Computed values

Formula & System & Method & Remark & log10(R_Ru(0001)/R_SiOCH) for uptake at 250 °C & log10(R_Ru(0001)/R_SiOCH) for uptake at 350 °C \\
\hline
bare Ru(0001) against SiOCH (modelled by methylated amorphous SiO2 with 2.8 Si-CH3 and 1.4 OH per nm²) & initial uptake of bis(ethylcyclopentadienyl)ruthenium after the inhibitor benzotriazole (100 Pa; a layer with a one-molecule gap in each cell wherever it stays), partial pressure of the precursor: 10 Pa & transition-state theory on r2SCAN+rVV10 (no better than guessing on published processes) & this method missed its lab check on sticking probabilities; first steps on ideal surfaces, not a film's selectivity; one patch of a glass that a learned potential made; the slab may have a lower form; this approach missed its lab check on selectivity; uptake on Ru(0001) may be too high; uptake on SiOCH may be too high & 18.6 & 15.6 \\